Task: estimate the r²SCAN+rVV10//rev-vdW-DF2 result for the dissociation of adsorbed COOH into adsorbed CO2 and H on Rh(100) (remark: the same calculation in rev-vdW-DF2 missed its lab check).
Answer: activation barrier from the adsorbed reactant 1.17 eV